Calculated properties

GFN1-xTB (tight binding) gives ordered InAs0.8Sb0.2 (R3m, rhombohedral) a volume of 29 A^3/atom.